Calculated properties

rev-vdW-DF2//r²SCAN+rVV10 run on hydroxylated (101) surface of α-cristobalite SiO2, 4.9 OH nm⁻², all single silanols, reaction O-Hf(NEtMe)3* + O3 → O-Hf(NEtMe)2(NMeCHMe-OOOH)* (oxidant's insertion; following O-H* + Hf(NEtMe)4 → O-Hf(NEtMe)3* + HNEtMe; the grafted Hf is bonded to one O and one OH of the surface), slab model with a 1.63 nm² lateral cell (remark: not checked against measurements; a higher saddle may lie on the way; a spin crossing wasn't calculated; an electron probably moves on adsorption; its electronic state is in doubt; one determinant describes ozone poorly; the surface has already gained unpaired spins) finished: activation barrier (from the adsorbed state) = 0.34 eV, overall barrier (largest rise from any state to a later one) = 0.34 eV
harmonic transition-state theory on rev-vdW-DF2 run on formation of HCl* and OH* from H2O* and Cl* on the Si-terminated (011) facet of MnP-type RhSi (b < a < c setting) (remark: this method missed its lab check on barriers; a lower minimum lies just before the saddle) finished: log10 of the forward rate constant in s⁻¹ (200 °C, per site at unit coverages) = 8.9, log10 of the forward rate constant in s⁻¹ (300 °C, per site at unit coverages) = 9.4, log10 of the forward rate constant in s⁻¹ (400 °C, per site at unit coverages) = 9.8
transition-state theory on optB88-vdW//r²SCAN+rVV10 run on amorphous Si3N4 film surface with NH2 and NH site densities of 4.3 and 4.3 nm⁻², respectively, reaction Ru(tmm)(CO)3 → Ru(tmm)(CO)2* + CO (Ru(tmm)(CO)3 = tricarbonyl(trimethylenemethane)ruthenium) at a full inhibitor layer of 2,2,6,6-tetramethyl-3,5-heptanedione (enol) (bound by Hthd + NH2* → C11H19O2* + NH3; 1.7 per nm²), less one molecule per cell,, surface cell area 1.16 nm², p = 10 Pa (remark: not checked against measurements; its edge-sharing tetrahedra may be unusually reactive; one patch of a glass that a learned potential made; the reference layer relaxed to a lower form; the slab has a lower form; with estimated vibrations) finished: Arrhenius activation energy of the reaction from the adsorbed state (250 °C) = 1.76 eV, log10 of the rate constant of the reaction from the adsorbed state in s⁻¹ (250 °C) = -3.5, log10 of the reverse rate constant in s⁻¹ (250 °C) = 7.6, Arrhenius activation energy of desorption of the gaseous product (250 °C) = 0.25 eV, log10 of the rate constant of desorption of the gaseous product in s⁻¹ (250 °C) = 11.9, log10 of the reaction probability per collision (250 °C) = -12.9
r²SCAN + T-matrix and Boltzmann transport run on wurtzite AlN, phosphorus at the aluminum position (P_Al), charge state -2, off-center P, free-carrier scattering neglected, defect concentration 1×10²⁰ cm⁻³ (remark: this method missed its lab check on dopants that give free carriers; the defect's scattering is probably a little low) finished: mean phonon-defect scattering rate from the force-constant change alone (2 THz) = 7.0 ns⁻¹, mean phonon-defect scattering rate from the force-constant change alone (3 THz) = 220 ns⁻¹, mean phonon-defect scattering rate from the force-constant change alone (4 THz) = 96 ns⁻¹, mean phonon-defect scattering rate from the force-constant change alone (6 THz) = 160 ns⁻¹, mean phonon-defect scattering rate from the force-constant change alone (8 THz) = 190 ns⁻¹, mean phonon-defect scattering rate from the force-constant change alone (12 THz) = 170 ns⁻¹
r²SCAN+rVV10 run on polar orthorhombic (Pca21) ZrO2 with La on 6.25% of the cation sites and compensating vacancies on 1.56% of the O sites, with the dopants filling adjacent cation planes in turn, normal to the polar phase's b axis, stress-free, Zr30La2O63 cell finished: mean static permittivity (at fixed strain) = 27.0, static permittivity along the long axis a (at fixed strain) = 22.6, static permittivity along b (at fixed strain) = 28.1, static permittivity along the polar axis c (at fixed strain) = 30.3
ωB97M-V//ωB97X-D3(BJ) run on gas-phase dissociation Ti(NMe2)(OH)3 → Ti(NMe2)(OH)2 + OH (remark: not checked against measurements) finished: bond dissociation energy at 0 K = 4.44 eV
r²SCAN+rVV10 run on single Sn atom on unsupported monolayer hexagonal BN with a six-atom ring hole passivated by 6 H, one per rim atom (remark: this method missed its lab check) finished: binding energy (at its deepest site, against the free atom, positive if bound) = 0.69 eV, energy relative to the free atom (at the transition state for passing through) = 0.42 eV, energy relative to bulk Sn (at its deepest site) = 2.70 eV, energy relative to bulk Sn (at the transition state for passing through) = 3.81 eV, energy relative to an adatom on the pristine sheet (at its deepest site) = -0.13 eV, energy relative to an adatom on the pristine sheet (at the transition state for passing through) = 0.97 eV
r²SCAN+rVV10 run on a single Ge adatom on graphene finished: distance to the nearest C atom (at its lowest site) = 2.47 Å, height above the clean surface's outermost atom (at its lowest site) = 2.56 Å, Bader charge (at its lowest site) = 0.10 e, magnitude of its Hirshfeld spin moment (at its lowest site) = 1.53 μB
DFT (r2SCAN) run on low-density a-InGaZnO4 (ρ = 5.53 g/cm³), In atom (with a share of the trapped electrons; neighbours O at 2.06 and 2.14 Å; nearest metal Zn at 2.56 Å; 2.48 Å from the defect) at an O vacancy holding one H (charge -1; as H on metal; the missing O was bonded to 2 In and 1 Ga; nearest metals Ga at 2.0 Å, In at 2.6 Å, In at 2.9 Å, Ga at 2.9 Å and Zn at 3.3 Å) (remark: not checked against measurements; a learned potential made the glass; metals trap two of the electrons, and in HSE06 such forms are almost never as stable as charge +1; without the cell's charged background, about 0.2 eV higher per unit of positive charge; with the core hole its sign may differ) finished: initial-state In 1s binding-energy shift (relative to its element's mean in the defect-free film) = 0.28 eV, initial-state In 1s binding-energy shift (relative to the same atom without the defect) = 0.58 eV
rev-vdW-DF2 run on Mo(CO)(NO)* → Mo(NO)* + CO* on Mo(321) (remark: a lower path, on which other bonds change too, may exist) finished: Mo-C distance in the transition state (breaking bond) = 3.10 Å, magnitude of the transition state's imaginary frequency (rigid slab) = 147 cm-1, net Bader charge on the adsorbate in the transition state = -2.10 e, zero-point correction to the forward barrier = -0.02 eV
r²SCAN with HSE06 band edges run on polar orthorhombic HfO2 (Pca2_1, no. 29), molybdenum at an interstitial site (Mo_i), dopant-favourable growth limit, μ_Mo − μ_Mo(elemental) = 0 eV (remark: a lower state may be missing; not checked against measurements) finished: formation energy with Fermi level at valence band top (charge +3) = -3.45 eV, formation energy with Fermi level at valence band top (charge +2) = -0.62 eV, formation energy with Fermi level at valence band top (charge +1) = 2.68 eV, formation energy with Fermi level at valence band top (charge 0) = 6.82 eV, formation energy with Fermi level in mid gap = 5.46 eV
r²SCAN+rVV10 run on EtI adsorbed on Si(100)-(2×1), with one OH and one H on each dimer, and every OH on the same side of the row, coverage 0.85 × 10¹⁴ cm⁻², molecular state finished: deformation energy of the surface = 0.06 eV, deformation energy of the adsorbate = 0.00 eV, interaction energy of the deformed adsorbate and surface = -0.50 eV, nonlocal dispersion term of the adsorption energy = -0.24 eV
hybrid DFT (HSE06) run on rutile O2Sn, magnesium at an interstitial site (Mg_i) finished: distance from the Mg atom to its nearest neighbour, O (charge +2) = 1.90 Å
LAK on r²SCAN geometries run on amorphous In-Ga-Zn oxide (In:Ga:Zn = 2:1:2), Zn atom (bonded to 4 O; 2.72 Å from the defect) at interstitial H (charge -1; as a hydroxyl; nearest metals Zn at 2.4 Å, In at 2.5 Å, Zn at 2.7 Å, Zn at 2.7 Å and In at 2.9 Å) (remark: such values missed their lab check; a learned potential made the glass; metals trap two of the electrons, and in HSE06 such forms are almost never as stable as charge +1; includes a lasting rearrangement of the glass) finished: quadrupole coupling C_Q of ⁶⁷Zn = 13.7 MHz
optB88-vdW//rev-vdW-DF2 run on the reaction SiH4* + Cl* → SiH3* + HCl* on Si-terminated TaSi2(10-12) (remark: the same calculation in rev-vdW-DF2 missed its lab check; only an estimate, as no saddle converged) finished: activation barrier from the separately adsorbed reactants = 1.66 eV
BEEF-vdW on rescaled rev-vdW-DF2 geometries run on substitutional Ir at the Ti site 1.8 Å below the Si-terminated C54-TiSi2(111) surface, a < b < c setting (remark: the same calculation in rev-vdW-DF2 missed its lab check on pure metals; the clean surface is partly reconstructed) finished: substitution energy (Ir taken from solid Ir, Ti returned to solid Ti) = 0.79 eV, segregation energy (from the like site 4.7 Å deep, negative if this site is favored) = -0.14 eV
r²SCAN+rVV10 run on a shorted capacitor of tetragonal (P4mm) PbTiO3 (001) between SrO-ended SrRuO3(001) electrodes, 17 cation planes thick, ending in TiO2, at -2% biaxial strain, cubic perovskite SrRuO3 strained to fit the film, abrupt single-domain model, at the interface that the polarization points toward (remark: not checked against measurements) finished: areal density of contacts from the film's Ti to the electrode's Sr = 27.7 per nm², shortest length of contacts from the film's Ti to the electrode's Sr = 3.41 Å, mean length of contacts from the film's Ti to the electrode's Sr = 3.41 Å
DFT (LDA) run on Ca-doped polar orthorhombic ZrO2 (Pca2₁) with Ca on 3.12% of cation sites and charge-compensating vacancies on 1.56% of O sites, fully relaxed, one Zr31CaO63 SQS, uniform shift-across (SA) switching path through Pbcm, O passing through the cation planes (remark: the same calculation in r2SCAN+rVV10 missed its lab check; real films switch at far lower fields) finished: intrinsic coercive field from the path's steepest slope (forward) = 15.4 MV/cm, intrinsic coercive field from the path's steepest slope (backward) = 15.4 MV/cm
LAK on r²SCAN geometries run on Al-doped SiGe (F-43m, 3.7×10²⁰ cm⁻³, 1.56% of Ge sites substituted), ordered alloy, neutral dopants in a periodic supercell, undoped r2SCAN lattice parameters, without SOC (remark: not checked against measurements) finished: energy of the conduction valley at L relative to the band edge (undoped host) = 0.451 eV, change on doping in the energy of the conduction valley at L relative to the band edge = 0.001 eV
r²SCAN+rVV10//rev-vdW-DF2 run on Si3H8 adsorbed on Si-terminated TiSi(210) (axes b < c < a) (remark: the same calculation in rev-vdW-DF2 missed its lab check on binding energies; an adsorbate has partly split) finished: harmonic free energy of adsorption at 10 Pa (200 °C) = -0.92 eV, harmonic free energy of adsorption at 10 Pa (300 °C) = -0.60 eV, harmonic free energy of adsorption at 10 Pa (400 °C) = -0.29 eV
DFT (r2SCAN) run on am-Ga2O3, Ga atom (bonded to 5 O; 3.95 Å from the defect) at interstitial H (charge -1; as a hydroxyl; nearest metals Ga at 2.4 Å, Ga at 2.7 Å, Ga at 2.8 Å, Ga at 2.9 Å and Ga at 3.1 Å) (remark: such values missed their lab check; a learned potential made the glass; metals trap two of the electrons, and in HSE06 such forms are almost never as stable as charge +1) finished: quadrupole coupling C_Q of ⁷¹Ga = -16.8 MHz, field-gradient asymmetry η = 0.80
transition-state theory with Eckart tunneling on PW6B95-D3(BJ)//ωB97X-D3(BJ) run on gas-phase reaction CH3C(O)OH + Si(NH2)(OSiH3)3 → NH3 + Si(OSiH3)3(OC(O)(CH3)), second reactant: a molecular model of an amino group on oxide; surface modeled: silicon oxynitride (remark: not checked against measurements; overstated, as the saddle lies below the reactants) finished: log10 of the rate constant in cm³ molecule⁻¹ s⁻¹ (100 °C, high-pressure limit) = -15.9, log10 of the rate constant in cm³ molecule⁻¹ s⁻¹ (200 °C, high-pressure limit) = -16.2, log10 of the rate constant in cm³ molecule⁻¹ s⁻¹ (300 °C, high-pressure limit) = -16.3, log10 of the rate constant in cm³ molecule⁻¹ s⁻¹ (400 °C, high-pressure limit) = -16.4
r²SCAN ΔSCF on r²SCAN+rVV10 geometries run on pristine GaN(10-10), surface N atom (bonded to H and 3 Ga; level with the adsorbate-free surface's top heavy atom) beside reacted EtSH (split into C2H5S (on Ga) and H (on N)), θ = 1.01 nm⁻² (remark: its lab check passed, but had no case like this; other products may be lower) finished: core-level N 1s binding energy (from the vacuum level of the adsorbate-free surface, calibrated to one measured line) = 402.53 eV, core-level N 1s binding-energy shift (relative to the substrate's own line) = 0.74 eV, initial-state part of the N 1s shift (relative to the substrate's own line) = 0.05 eV, final-state (screening) part of the N 1s shift (relative to the substrate's own line) = 0.69 eV
r²SCAN on r²SCAN+rVV10 geometries run on amorphous Al2O3 with 7.2 F per nm², F atom (bonded to Mo; F-Mo 1.82 Å; one of 4 alike) of intact adsorbed MoF6, coverage 0.90 per nm² (remark: one small patch, and a learned potential made the glass; the surface is metastable, as it has a lower form; at best metastable, as a reacted form is lower) finished: Bader charge of F (ground state) = -0.52 e, range of the initial-state F 1s shifts over the like atoms (highest less lowest) = 0.24 eV